At the r²SCAN+rVV10 level, a (10-12)-oriented cadmium selenide surface (P6222, no. 180) shows a surface energy γ of 0.42 J m-2.
According to r2SCAN, Li8TiO6 (P63cm) has a phononic thermal conductivity κph parallel to the crystallographic a axis at room temperature from the BTE at the r2SCAN level of 6.25 W m-1 K-1, a lattice contribution to the thermal conductivity along b at room temperature (Boltzmann transport, r2SCAN meta-GGA) of 6.25 W m-1 K-1, a lattice contribution to the c-axis thermal conductivity at room temperature from Boltzmann transport theory at the r2SCAN level of 6.33 W m-1 K-1, a κ-weighted median phonon MFP (r2SCAN, BTE, 300 K) of 28.7 nm, a r2SCAN-BTE orientationally averaged lattice thermal conductivity at room temperature in the isotopically pure limit of 6.36 W m-1 K-1 and a four-phonon scattering fraction for heat-carrying modes at room temperature from the Boltzmann transport equation with r2SCAN of 7.9 %.